Task: estimate the r2SCAN result for Mo$_2$N$_3$ (space group Cm, No. 8).
Answer: lattice constant a 4.990 Å, lattice constant b 8.588 Å and lattice constant c 5.315 Å

Q: What does PBEsol give for In$_5$As$_2$Sb$_3$ (space group C2/m, No. 12) (remark: without LO-TO splitting)?
A: The highest zone-center phonon frequency is 144 cm⁻¹.

Task: estimate the sX-LDA result for the (100) surface of TaVO$_5$ (space group P4/n, No. 85) (13.6 Å thick).
Answer: ionization potential 8.84 eV

Task: estimate the HSE06 result for the V$_\text{Al}$[0] defect in Ir$_7$Al (space group Fm$\bar{3}$m, No. 225) (periodic cell with 32 atoms) (remark: doubtful).
Answer: density of states within about 0.4 eV of the Fermi level 0.517 states/eV per atom

Task: estimate the PET-OMAD-S (machine-learned potential) result for the Sn$_\text{Mg}$ defect in SrMgAu$_2$Ga$_2$ (space group P$\bar{3}$m1, No. 164) (1 of 9 replaced).
Answer: substitution energy 1.11 eV

Q: What does r2SCAN give for the (100) surface of TaW$_5$ (space group C2/m, No. 12) (4.8 Å thick)?
A: The surface energy is 4.56 J/m².

Task: estimate the PET-OMat-S (machine-learned potential) result for the (100) surface of Zr3Al2 (space group P42/mnm) (15.2 Å film).
Answer: surface energy 1.78 J/m²

Q: What does MACE-MPA-0 (machine-learned potential) give for K$_4$ZnSb$_2$ (space group R$\bar{3}$m, No. 166) (remark: without LO-TO splitting)?
A: The highest zone-center phonon frequency is 270 cm⁻¹.

Q: What does r2SCAN+D3(BJ) give for the (101) surface of Sc$_2$GaSn$_3$ (space group I4$_1$/amd, No. 141) (8.2 Å thick)?
A: The surface energy is 1.28 J/m².

Task: estimate the B3PW91 result for the As$_\text{Sb}$ defect (site 4 of 6) in In$_5$Al$_3$Sb$_8$ (space group Amm2, No. 38) (1 of 16 replaced).
Answer: computed widest gap near the Fermi level 1.125 eV and computed gap between filled and empty levels 1.125 eV

Task: estimate the r2SCAN result for the (101) surface of Mo4Rh5Zn (space group P4/mmm) (8.1 Å film).
Answer: mean distance to the nearest neighbour 2.585 Å, distance between the film's outermost nuclei 7.448 Å and shortest distance between two atoms 2.481 Å

Q: What does HISS give for V substituting for Co in Co2B (space group I4/mcm) (25% V)?
A: The density of states within about 0.4 eV of the Fermi level is 0.271 states/eV per atom, the spin polarisation near the Fermi level is 5.29 %, the net spin moment of the cell is 5.121 μB and the largest spin moment on one atom is 1.794 μB.